Calculated properties

crystal	space group	system	functional	remark	mean electron mass [electron masses]
W4SeTe7	P3m1	-	PBE	doubtful	0.52
ScZnInO4	R3m	(11-20)-plane biaxial strain: +0.75%	r²SCAN	-	0.28
PbHfO3	Amm2	-	PBEsol	-	0.33
NaAuBr2	R-3m	under 0.5 GPa pressure	GLLB-SC	-	0.30